First-principles data

Task: estimate the MS1 result for TlV<sub>2</sub> in I4/mmm (on the lattice of Nb2Tl).
Answer: density of states within about 0.2 eV of the Fermi level 0.885 states/eV per atom and mean Fermi velocity 3.059 10⁵ m/s

Q: What does PBEsol give for La<sub>3</sub>Sb<sub>2</sub>S in P-3m1?
A: The computed band gap is 0.0 eV.

Q: What does r2SCAN+rVV10 give for InAlLa<sub>2</sub>O<sub>6</sub> in P2<sub>1</sub>/c?
A: The energy of formation is -3.2 eV/atom.

Task: estimate the HSE06 result for SrHgSn in P63mc (+2% uniaxial strain along [0001], other dimensions held).
Answer: computed band gap 0.0 eV

Task: estimate the PBEsol result for cubic gallium arsenide (+2.25% shear strain between [001] and [110]).
Answer: lowest optical phonon at the zone centre (negative if imaginary) 259.2 cm⁻¹

Task: estimate the optB88-vdW result for full-Heusler AlCo<sub>2</sub>Cr (+2% biaxial strain in the (001) plane).
Answer: density of states within about 0.2 eV of the Fermi level 1.030 states/eV per atom, mean Fermi velocity 1.217 10⁵ m/s, spin polarisation near the Fermi level 98.97 %, largest spin moment on one atom 1.577 μB, energy relative to the unstrained cell 5.730 meV/atom and mean in-plane stress, positive in tension 3.842 GPa

Task: estimate the HSE06 result for Sn<sub>2</sub>NiAuPd in P3m1.
Answer: volume 18 Å³/atom

Task: estimate the HSE06 result for bismuth dioxide in C2/c (+2% uniaxial strain along [001]).
Answer: computed band gap 2.2 eV
Experimentally, unstrained BiO2 (monoclinic, C2/c) has an optical gap of 2.0 eV (powder, UV-Vis diffuse reflectance).